| Crystal | Case | Theory | Remark | Solute segregation energy to the energetically preferred site from a substitutional site in bulk HfO2 (negative if bound) [eV] |
|---|---|---|---|---|
| substitutional Al replacing Hf at the monoclinic HfO2 (011) twin boundary | q = -1, 1 solute atom per 1.13 nm² | DFT (PBEsol) | not checked against measurements; no finite-size charge correction; the two grains differ in potential | -1.40 |